one-shot HSE06 on r2SCAN+rVV10 orbitals and geometries gives a free-standing (110) film of 10 cation layers cut from rock salt (Fm-3m) AlN (2×2 cell, with 5 H2O taken up on each face per 46 Å² cell) (remark: the same calculation in r2SCAN+rVV10 missed its lab check) a specific surface energy (mean of both faces, relative to the crystal and free H2O at 0 K) of -2.4 J/m^2 and a binding energy per adsorbed H2O relative to the pristine film (negative for favorable binding) of -3.405 eV. RPBE on rescaled PBEsol geometries predicts that the (11 9 -1) surface of Ir in Fm-3m (unreconstructed, vicinal to (110)) (remark: not checked against measurements) has a specific surface energy of 2.7 J/m^2. r2SCAN+rVV10 gives an unsupported (110) nanosheet comprising 6 cationic layers of t-ZrO2 (P42/nmc) (indexed on a 3.6 × 3.6 × 5.2 Å cell, with 1 HCl taken up on each face per 26 Å² cell) (remark: not checked against measurements; it may have no barrier to the lower form; only metastable) a specific surface energy (mean of both faces, relative to the crystal and free HCl at 0 K) of 1.0 J/m^2, an excess energy over the bulk monoclinic (P21/c) polymorph and free HCl molecules at 0 K of 330.5 meV per cation and an excess energy over the most stable geometry identified for the same slab of 148 meV per cation. r2SCAN on r2SCAN+rVV10 geometries gives an isolated slab with 6 metal-atom layers built from bulk antipolar Pbca Hf0.5Zr0.5O2 in the (100) orientation (indexed on a 10.0 × 5.2 × 5.1 Å cell, Hf and Zr in alternate planes, with 2 NH3 taken up on each face per 27 Å² cell) (remark: not checked against measurements) a specific surface energy (mean of both faces, relative to the crystal and free NH3 at 0 K) of 0.5 J/m^2, an excess energy over the bulk monoclinic (P21/c) polymorph and free NH3 molecules at 0 K of 182.6 meV per cation and a relative energy of the parent bulk polymorph, referenced to bulk monoclinic P21/c of 40.9 meV per cation.